Simulation summary

| crystal | symmetry | system | functional | remark | result |
|---|---|---|---|---|---|
| zinc-blende Ge0.5Si0.5 | - | Cu(i), ordered model, charge +1 | HSE06 hybrid DFT | its small supercell probably lowers the symmetry | distance from Cu to Si (the 4 nearest Si) 2.47 Å; stretching force constant between Cu and Si (the 4 nearest Si) 2.5 eV/Å²; distance from Cu to Ge (the 6 nearest Ge) 2.80 Å; stretching force constant between Cu and Ge (the 6 nearest Ge) 0.9 eV/Å² |
| diamond cubic Si | Fd-3m | interstitial Cu, charge +1 | r2SCAN meta-GGA | - | distance from Cu to Si (the 4 nearest Si) 2.42 Å; distance from Cu to Si (the 5th to 10th nearest Si) 2.74 Å |